* YMgCdIn [F-43m]: r2SCAN resistivity at 300 K of a square wire 8 nm wide in r2SCAN 42.7 μΩ cm
* Zr2GeSb3 [P-4m2]: r2SCAN resistivity at 300 K of a square wire 8 nm wide in r2SCAN 50.8 μΩ cm
* LaCuSb2 [P4/nmm]: r2SCAN resistivity at 300 K of a square wire 8 nm wide in r2SCAN 51.2 μΩ cm
* CaZnSi [P6_3/mmc]: r2SCAN resistivity at 300 K of a square wire 8 nm wide in r2SCAN 179.5 μΩ cm
* CsBaAu4 [P6/mmm]: r2SCAN resistivity at 300 K of a square wire 8 nm wide in r2SCAN 32.3 μΩ cm
* NiBe4Ge [F-43m]: r2SCAN resistivity at 300 K of a square wire 8 nm wide in r2SCAN 48.1 μΩ cm
* Sc3Rh2Ir [P-3m1]: r2SCAN resistivity at 300 K of a square wire 8 nm wide in r2SCAN 28.2 μΩ cm
* Ta2WCN2 [Amm2]: r2SCAN resistivity at 300 K of a square wire 8 nm wide in r2SCAN 32.8 μΩ cm